| compound | symmetry | theory | remark | enthalpy of formation [eV per atom] |
|---|---|---|---|---|
| Ti6SeO5 | P-62m, hexagonal | DFT (PBEsol) | - | -2.16 |
| Pb2SeS3 | Fmm2 | BEEF-vdW | - | -0.38 |
| ordered Ga1.5Al1.5BP4 | R3m, rhombohedral | PBEsol+D3(BJ) | doubtful: it includes the strain energy of another functional's geometry | -0.25 |
| ordered FrNaTe0.5Se0.5 | Imma, orthorhombic | PET-MAD-S 1.6 (machine-learned potential) | - | -1.19 |
| ordered Ba0.5Sr0.5CaSn | Pmn21, orthorhombic | WC | doubtful: it includes the strain energy of another functional's geometry | -0.72 |
| RbMg4P2Sb | P4/mmm, tetragonal | vdW-DF-C09 | doubtful: it includes the strain energy of another functional's geometry | -0.56 |
| Cu3SeF2 | Immm | SevenNet-0 (machine-learned potential) | doubtful: it relaxed to a cell whose proportions differ from the given one's by over 8% | -0.72 |
| Pb3CdTe4 | C2/m | DFT (LDA) | - | -0.33 |